Q: What does PBEsol give for SnGeS4 (space group I-4)?
A: The elastic Debye temperature is 190.5 K.

Task: estimate the r²SCAN result for ZrMoN (space group Pmn2_1).
Answer: resistivity at 300 K 38 μΩ cm

Task: estimate the LDA result for RbGeH3 (space group R3m).
Answer: formation energy -0.3 eV per atom

Task: estimate the PBEsol+SOC result for CrGaV2O8 (space group C2/m).
Answer: net magnetic moment 0.2 μB per atom

Task: estimate the LDA result for Al2BiSbO8 (space group Immm).
Answer: volume 11 Å³ per atom

Q: What does HSE06 give for ordered Cs0.75Rb0.25CaAs0.5Sb0.5 (space group I4mm)?
A: The calculated band gap is 2.1 eV.

Q: What does r2SCAN+D3(BJ) give for MgZnY4Sc2N2 (space group I4/mmm)?
A: The density of states within about 0.4 eV of the Fermi level is 0.584 states/eV per atom.

Task: estimate the SevenNet-l3i5 (machine-learned potential) result for Sr3GaO (space group Pm-3m).
Answer: longitudinal speed of sound in a polycrystal 3.825 km/s, transverse speed of sound in a polycrystal 2.197 km/s and elastic Debye temperature 240.5 K

Task: estimate the r²SCAN result for HfNbC2 (space group R-3m) (ε_biax = +2% in the (11-20) plane).
Answer: mean Fermi velocity 6.426 10⁵ m/s, Drude plasma energy (mean over directions) 5.787 eV, resistivity times mean free path, ρλ (mean over directions) 10.35 10⁻¹⁶ Ω m², energy relative to the unstrained cell 17.32 meV/atom and mean in-plane stress, positive in tension 11.46 GPa

Task: estimate the PBEsol result for Rb6Au4BrCl (space group I4/mmm).
Answer: elastic Debye temperature 129.7 K

Task: estimate the WC result for PdAu (space group C2/m).
Answer: density of states within about 0.2 eV of the Fermi level 0.876 states/eV per atom and mean Fermi velocity 3.422 10⁵ m/s

Q: What does LDA give for ordered Sn0.375Si0.125Ge0.5 (space group P-43m)?
A: The density of states within about 0.4 eV of the Fermi level is 0.069 states/eV per atom, the highest zone-centre vibration of the computed cell is 349.1 cm⁻¹ and the energy of mixing from SiGe and SnGe in the F-43m structure is 27.67 meV/atom.

Task: estimate the HSE06 result for Al3Ga2Sb2As3 (space group Cm) (-0.5% biaxial strain in the (001) plane).
Answer: lowest optical phonon at the zone centre (negative if imaginary) 56.90 cm⁻¹

Task: estimate the r²SCAN result for Zr7In (space group Fm-3m).
Answer: density of states within about 0.2 eV of the Fermi level 1.235 states/eV per atom

Task: estimate the MACE-MPA-0 (machine-learned potential) result for FePd2Cu (space group P4/mmm) (-1.5% uniaxial strain along [001]).
Answer: volume 14 Å³ per atom

Q: What does PET-MAD-S 1.6 (machine-learned potential) give for barium hexafluorostannate (space group Fm-3m) (+1.6% biaxial strain in (001), no Poisson relaxation)?
A: The energy relative to the unstrained cell is 3.826 meV/atom and the mean in-plane stress, positive in tension is 1.510 GPa.